Computed values

When an aluminum substitutional on silicon (Al_Si) in CaRh₂Si₂ (I4/mmm) (site fraction 1/10) is calculated with HSE06, the density of states N(E) averaged over approximately EF ± 0.4 eV is 0.255 states/eV per atom. When a chlorine substitutional on bromine (Cl_Br) in FrMnBr₃ (P6₃/mmc) (site fraction 1/18) is calculated with HSE06 (remark: not the ground state), the substitution energy E_sub is -0.34 eV. We ran LAK on Hf substituting for Y in perovskite YGaO3 (Pnma) (12.5% Hf) and found that its calculated largest Eg near the Fermi energy is 4.799 eV and its calculated energy separation between the highest filled and lowest empty states is 0.000 eV. When Ca₄Bi₂AsPO₁₂ (Cm) is calculated with MACE-MPA-0+D3(BJ) (machine-learned potential), the Hill-averaged shear modulus GH is 33.82 GPa, the isotropic Young's modulus in the Voigt–Reuss–Hill (VRH) scheme is 87.75 GPa, the maximum zone-centre vibrational frequency of the computational cell is 985.2 1/cm, the excess enthalpy over a mechanical mixture of Cmc21 Ca₂BiAsO₆ and Cmc21 Ca₂BiPO₆ is 1.364 meV/atom, the ν_VRH is 0.297 and the polycrystalline longitudinal sound velocity is 4.828 km s⁻¹. We ran HSE06 on a molybdenum substitutional on vanadium (Mo_V) (6-fold site) in NbV₂ (P6₃/mmc) (12.5% Mo doping) and found that its density of states N(E) averaged over approximately EF ± 0.4 eV is 0.516 states/eV per atom. When Mg substituting for Sn in Cu4SnSb (F-43m) (1 in 4) is calculated with PBEsol, the substitution energy E_sub is -1.05 eV. When Ta substituting for Mo in a sheet of MgTeMoO6 (1 in 4) is calculated with r2SCAN, the conduction band minimum below the vacuum level is 7.56 eV. We ran HSE06 on a germanium substitutional on phosphorus (Ge_P) (next to 4 In) in In₅GaP₄As₂ (P4̄m2) (site fraction 1/8) (remark: doubtful: it includes the strain energy of another functional's geometry) and found that its substitution energy E_sub is 1.71 eV. When the (010) surface plane of scandium(III) sulfide (Fddd) (10.3 Å thick film) is calculated with PBEsol, the ionization potential is 5.60 eV. We ran MACE-MPA-0 (machine-learned potential) on the (100) surface of TiV6Mn2 (C2/m) (4.4 Å film) and found that its surface formation energy is 2.84 J/m². We ran r2SCAN on the (110) surface plane of Ta₉Nb₂ (C2/m) (8.9 Å thick film) and found that its surface formation energy is 2.72 J/m². When a neutral iron-site vacancy (V_Fe) in ScFe₄Ga (F4̄3m) (24 atoms per supercell) is calculated with r2SCAN, the average outward relaxation of the first-neighbor shell around the defect is -0.029 angstrom and the greatest distance moved by any host atom is 0.091 angstrom. We ran HSE06 on a 2D form of GeBiGaTe₄ (C2/m) (2 monolayers) and found that its ionization potential is 5.03 eV. When a neutral tellurium antisite on the cadmium site (Te_Cd) (next to 2 Se and 2 Te) in Cd₄ZnSeTe₄ (I4̄m2) (30 atoms per supercell) is calculated with r²SCANh, the calculated largest Eg near the Fermi energy is 0.854 eV, the calculated energy separation between the highest filled and lowest empty states is 0.854 eV, the M_tot per cell is 2 Bohr magnetons and the largest on-site spin moment is 0.690 Bohr magnetons. We ran PBEsol on a hafnium substitutional on zirconium (Hf_Zr) in ZrTa₂NbN₄ (P4mm) (site fraction 1/4) and found that its substitution energy E_sub is 0.05 eV. We ran r²SCAN+D3(BJ)-ATM on a neutral oxygen-site vacancy (V_O) in LaLuCu₂O₂Se₂ (P4mm) (32-site supercell, all Δμ = 0 relative to the elemental phases) and found that its defect formation enthalpy ΔHf is 6.69 eV. We ran r2SCAN on a gallium substitutional on manganese (Ga_Mn) in manganese ditelluride (P3̄m1) (site fraction 1/9) (remark: doubtful: it includes the strain energy of another functional's geometry) and found that its substitution energy E_sub is 1.10 eV. We ran r2SCAN on the (010) surface plane of Ni₂Zr₃Ge₄ (C2/m) (6.0 Å thick film) and found that its mean nearest-neighbour distance is 2.474 angstrom, its vertical distance between the film's topmost and bottommost nuclei is 4.335 angstrom and its shortest interatomic distance is 2.244 angstrom. When the (101) surface plane of Ta₂Nb₂Ru (I4/mmm) (9.4 Å thick film) is calculated with LDA (remark: doubtful: it includes the strain energy of another functional's geometry), the surface formation energy is 3.08 J/m². When a tantalum substitutional on yttrium (Ta_Y) in Y₂IrPt₃Al₄ (P4̄m2) (site fraction 1/8) is calculated with r²SCAN+D3(BJ), the density of states N(E) averaged over approximately EF ± 0.4 eV is 0.508 states/eV per atom. We ran PBEsol on the (100) surface plane of CeTeCl (P4/nmm) (6.6 Å thick film) and found that its magnetic moment is 0.33 μ_B/atom. When Cs₃Cl₂Br (P3̄m1) is calculated with HSE06, the a is 5.048 angstrom, the unit-cell parameter c is 12.38 angstrom, the density ρ is 3.339 g cm⁻³, the mean nearest-neighbour distance is 3.554 angstrom and the shortest interatomic distance is 3.536 angstrom. We ran HSE06 on a 2D form of In₂Si₂Te₅S (remark: doubtful) and found that its reciprocal of the direction-averaged inverse hole effective mass is 0.243 m0. When Fe₁₀CoPd (C2/m) is calculated with HSE12s, the cell volume per atom is 13.8 Å^3/atom. We ran PET-MAD-S 1.6 (machine-learned potential) on a zinc substitutional on aluminum (Zn_Al) (site 4 of 6) in Al₃AsSb₂ (Pm) (site fraction 1/12) and found that its substitution energy E_sub is 0.55 eV. We ran LDA on the (001) surface plane of NbGa (I4₁/amd) (19.7 Å thick film) (remark: doubtful: it includes the strain energy of another functional's geometry) and found that its surface formation energy is 2.44 J/m². When the (0001) surface of Sc4IrCo2 (R-3m) (14.2 Å film) is calculated with HSE06 (remark: doubtful: it includes the strain energy of another functional's geometry), the surface formation energy is 1.07 J/m². We ran PBEsol+D3 on a neutral native nitrogen interstitial (Nᵢ) in In₃GaAl₃N₇ (Cm) (42-site supercell, all Δμ = 0 relative to the elemental phases) (remark: doubtful: it includes the strain energy of another functional's geometry) and found that its defect formation enthalpy ΔHf is 3.53 eV. When calcite-type indium borate is calculated with LDA, the electron band mass is 0.45 m0. We ran AM05 on the (101) surface of TiNi2Si3 (I4/mmm) (7.3 Å film) and found that its density of states N(E) averaged over approximately EF ± 0.2 eV is 0.483 states/eV per atom. We ran r2SCAN on diamond cubic tin and found that its density of states N(E) averaged over approximately EF ± 0.4 eV is 0.059 states/eV per atom. When In substituting for Al in Ag5Al2 (P-1) (1 in 8) is calculated with SevenNet-l3i5 (machine-learned potential), the substitution energy E_sub is 0.20 eV.